* interstitial H near the interface of amorphous HfO2 on amorphous In2O3, 2.1 Å into the amorphous In2O3 from interface 2, bonded to 1 O at charge +1, bonded to 1 In at charge -1: DFT-HSE06 (remark: one site in one model; its depth differs with its charge) total spin moment in charge state -1 0.00 μ_B, nearest-neighbor distance of the H atom, to In, charge state -1 1.729 Å, IAO-based partial atomic charge on H at total charge -1 -0.15 e
* O vacancy near the interface of SiO2 on the (0001) and (000-1) faces of 4H-SiC, a-SiO2, 3.4 Å from interface 1 with the Si-terminated (0001) face of 4H-SiC, 2-Si-bonded site: DFT-HSE06 (remark: one site in one model) total spin moment in charge state +2 0.00 μ_B, minimum Si–Si distance across the vacancy (q = +2) 5.48 Å
* V_O + F near the interface of a-SiO2 on a-InGaZnO4 (model 2), a-InGaZnO4 side of interface 1, d = 2.3 Å: DFT-HSE06 (remark: one site in one model) total spin moment in charge state +1 0.00 μ_B, nearest-neighbor distance of the F atom, to Ga, charge state +1 1.986 Å, IAO-based partial atomic charge on F at total charge +1 -0.56 e
* C on S's site in free-standing monolayer GeS (puckered): DFT-HSE06 (remark: such sites, shapes and spins missed their lab check) M_tot (spin only, q = -2) 0.0 μ_B, C–Ge bond length to the nearest neighbor (q = -2) 1.93 Å, net Bader charge of C in the -2 charge state -1.60 e
* a Si dangling bond (backed by three O) near the interface of SiO2 on Si0.75Ge0.25(110) strained to Si, 4.3 Å into the amorphous SiO2 from interface 2: DFT-HSE06 (remark: one site in one model) total spin moment in charge state +1 0.00 μ_B, nearest-neighbor distance of the Si atom, to O, charge state +1 1.567 Å, IAO-based partial atomic charge on Si at total charge +1 1.84 e
* Ge_S in free-standing monolayer 1T-HfS2: DFT-HSE06 (remark: such sites, shapes and spins missed their lab check) M_tot (spin only, q = +2) 0.0 μ_B, Ge–S bond length to the nearest neighbor (q = +2) 2.46 Å, vertical height of Ge above the outermost atomic layer of the monolayer, charge state +2 0.86 Å, net Bader charge of Ge in the +2 charge state 0.34 e, M_tot (spin only, q = 0) 2 μ_B, Ge–Hf bond length to the nearest neighbor (q = 0) 2.91 Å
* Si dangling bond (backed by three N) near the interface of SiO2 on Si3N4 (model 2), a-Si3N4 side of interface 1, d = 5.4 Å: DFT-HSE06 (remark: one site in one model) total spin moment in charge state 0 1 μ_B, nearest-neighbor distance of the Si atom, to N, charge state 0 1.704 Å, IAO-based partial atomic charge on Si at total charge 0 1.12 e, highest Hirshfeld atomic spin density, on Si, q = 0 0.56 μ_B
* vacant O site near the interface of the Hf0.5Zr0.5O2/SiO2 stack on the (001) face of Si, 0.8 Å into the amorphous SiO2 from interface 3, the second interface of SiO2 with Hf0.5Zr0.5O2, at a site bonded to 1 Hf + 1 Si + 1 Zr: DFT-HSE06 (remark: one site in one model) total spin moment in charge state +2 0.00 μ_B, closest Hf···Zr approach across the vacancy at charge state +2 3.54 Å